[hybrid DFT (HSE06)] monoclinic HfO2 (P21/c), W on Hf's site next to interstitial H, charge -1, spin 1, about C1 symmetry, nucleus: W with 1 H at 1.64 Å and 7 O at 2.01 to 2.67 Å, part of the defect and with the most spin (remark: transition-metal guests' couplings missed their lab check; much of the isotropic part may be the PAW potential's error; the PAW potential made test molecules' isotropic parts too large; the orbital term is left out, and may be large; the isotropic part lacks core polarization; in a test radical the isotropic part was over 25% off the all-electron value): isotropic ¹⁸³W hyperfine coupling a = -164 MHz
[PBEsol on HSE06 geometries] HfZrO4 (Pc), nearest-neighbor W_{Hf}–Si_{Hf} pair, polar orthorhombic phase, Hf and Zr in alternate (001) planes, charge 0, spin 1, about C1 symmetry, nucleus: W with 7 O at 1.97 to 2.37 Å, part of the defect and with the most spin (remark: transition-metal guests' couplings missed their lab check; much of the isotropic part may be the PAW potential's error; the PAW potential made test molecules' isotropic parts too large; the orbital term is left out, and may be large; the isotropic part lacks core polarization): isotropic ¹⁸³W hyperfine coupling a = -104 MHz